* orthorhombic AsCeFO4 (Pnma, #62): DFT-r2SCAN occupation n_5d per Ce atom 1.3, Ce 5d-band center vs. VBM (occupied states) -3.10 eV, occupation n_4f per Ce atom 0.8, Ce 4f-band center vs. VBM (occupied states) -1.51 eV, occupation n_4s per As atom 0.5, As 4s-band center vs. VBM (occupied states) -7.71 eV